Calculated properties

With r2SCAN+rVV10, we obtain for a top Si atom (originally bonded to 4 O) carrying 3 CF3COO (the surface has 3 H on its O atoms) on a-SiO2 carrying 1.4 free OH nm⁻² (1.45 nm² cell) (remark: a state may be metastable; another bridge of the slab opens too; one patch of a glass that a learned potential made; the site is in a strained three-membered ring; the surface is metastable, as it has a lower form) a Bader charge of the Si atom of 3.34 e, a total Bader charge of the ligands of -2.55 e, an outward displacement of the Si atom of 2.06 Å, a length of the Si atom's shortest bond to the surface of 1.58 Å and a number of the Si atom's remaining bonds to the surface of 1. With r2SCAN+rVV10, we obtain for interstitial Si in GeAsSe (Pnna) a Bader charge of the Si atom (defect charge +4) of 1.93 e, a Bader charge of the Si atom (defect charge +2) of 0.80 e and a Bader charge of the Si atom (defect charge +1) of 0.92 e.